Calculated properties

| compound | symmetry | method | result |
|---|---|---|---|
| Pd5InAl4 | P4/mmm | r2SCAN | electron occupation of the 3p subshell per aluminum atom 2.2; barycentre of the filled part of the Al 3p band referenced to the Fermi energy -4.30 eV |
| monoclinic intermetallic Pt<sub>2</sub>Au<sub>3</sub>Zn<sub>4</sub> | C2/m, monoclinic | r2SCAN | electron occupation of the 5d subshell per platinum atom 9.4; barycentre of the filled part of the Pt 5d band referenced to the Fermi energy -3.28 eV; electron occupation of the 5d subshell per gold atom 9.8; barycentre of the filled part of the Au 5d band referenced to the Fermi energy -5.07 eV; electron occupation of the 3d subshell per zinc atom 10; barycentre of the filled part of the Zn 3d band referenced to the Fermi energy -7.71 eV |
| orthorhombic CsCmGeS<sub>4</sub> | P2<sub>1</sub>2<sub>1</sub>2<sub>1</sub>, orthorhombic | r2SCAN+rVV10 | electron occupation of the 5p subshell per cesium atom 6.0; mean energy of the filled cesium 5p states measured from the valence band edge -7.43 eV; occupation number n_6d per Cm atom 1.8; occupation number n_5f per Cm atom 7.1; ε_5f − E<sub>VBM</sub> (Cm, occupied states) -2.13 eV; electron occupation of the 4s subshell per germanium atom 1.1 |
| orthorhombic cesium mercury tin sulfide (Cs<sub>2</sub>HgSn<sub>3</sub>S<sub>8</sub>) | P2<sub>1</sub>2<sub>1</sub>2<sub>1</sub>, orthorhombic | r2SCAN+rVV10 | electron occupation of the 5p subshell per cesium atom 6.0; mean energy of the filled cesium 5p states measured from the valence band edge -7.45 eV; electron occupation of the 5d subshell per mercury atom 9.9; mean energy of the filled mercury 5d states measured from the valence band edge -5.75 eV; electron occupation of the 5s subshell per tin atom 1.2; mean energy of the filled tin 5s states measured from the valence band edge -7.99 eV |
| rhombohedral intermetallic Co<sub>2</sub>NiPtAl<sub>4</sub> | R-3m, rhombohedral | r2SCAN | electron occupation of the 3d subshell per cobalt atom 8.0; barycentre of the filled part of the Co 3d band referenced to the Fermi energy -2.26 eV; electron occupation of the 3d subshell per nickel atom 8.9; barycentre of the filled part of the Ni 3d band referenced to the Fermi energy -2.66 eV; electron occupation of the 5d subshell per platinum atom 9.0; barycentre of the filled part of the Pt 5d band referenced to the Fermi energy -4.97 eV |
| InVMo2O8 | P-3m1 | r2SCAN+U | electron occupation of the 5s subshell per indium atom 1.9; mean energy of the filled indium 5s states measured from the valence band edge -1.77 eV; electron occupation of the 5p subshell per indium atom 0.4; mean energy of the filled indium 5p states measured from the valence band edge -4.39 eV; electron occupation of the 3d subshell per vanadium atom 3.0; mean energy of the filled vanadium 3d states measured from the valence band edge -2.44 eV |
| K2UAsS5 | Cmc21 | r2SCAN+rVV10 | electron occupation of the 3p subshell per potassium atom 6.0; mean energy of the filled potassium 3p states measured from the valence band edge -13.19 eV; electron occupation of the 6d subshell per uranium atom 2.6; electron occupation of the 5f subshell per uranium atom 2.8; mean energy of the filled uranium 5f states measured from the valence band edge -1.08 eV; electron occupation of the 4s subshell per arsenic atom 1.9 |
| C17H18N2O3 | P-1 | r2SCAN+rVV10 | electron occupation of the 2p subshell per carbon atom 2.8; mean energy of the filled carbon 2p states measured from the valence band edge -4.39 eV; electron occupation of the 1s subshell per hydrogen atom 0.7; mean energy of the filled hydrogen 1s states measured from the valence band edge -5.36 eV; electron occupation of the 2p subshell per oxygen atom 4.5; mean energy of the filled oxygen 2p states measured from the valence band edge -3.16 eV |
| monoclinic niobium rhodium tin germanide (Nb<sub>2</sub>Rh<sub>2</sub>SnGe) | Pm, monoclinic | r2SCAN | electron occupation of the 5p subshell per tin atom 2.9; mean energy of the filled tin 5p states measured from the valence band edge -2.61 eV; electron occupation of the 4s subshell per germanium atom 1.4; mean energy of the filled germanium 4s states measured from the valence band edge -8.66 eV; electron occupation of the 4p subshell per germanium atom 3.0; mean energy of the filled germanium 4p states measured from the valence band edge -2.69 eV |
| rhombohedral magnesium cadmium titanium oxide (MgCdTi<sub>2</sub>O<sub>6</sub>) | R3, rhombohedral | r2SCAN | electron occupation of the 4d subshell per cadmium atom 9.9; mean energy of the filled cadmium 4d states measured from the valence band edge -6.25 eV; electron occupation of the 3d subshell per titanium atom 2.0; mean energy of the filled titanium 3d states measured from the valence band edge -2.87 eV; electron occupation of the 2p subshell per oxygen atom 5.1; mean energy of the filled oxygen 2p states measured from the valence band edge -2.13 eV |
| tetragonal intermetallic Zn<sub>5</sub>Ga<sub>4</sub> | I4/mmm, tetragonal | r2SCAN | electron occupation of the 3d subshell per zinc atom 10; barycentre of the filled part of the Zn 3d band referenced to the Fermi energy -7.83 eV; electron occupation of the 4s subshell per gallium atom 1.3; barycentre of the filled part of the Ga 4s band referenced to the Fermi energy -6.23 eV; electron occupation of the 4p subshell per gallium atom 2.4; barycentre of the filled part of the Ga 4p band referenced to the Fermi energy -4.43 eV |
| orthorhombic lanthanum rhodium nitride (LaRhN<sub>3</sub>) | Cmmm, orthorhombic | r2SCAN | electron occupation of the 2p subshell per nitrogen atom 3.5; barycentre of the filled part of the N 2p band referenced to the Fermi energy -5.23 eV |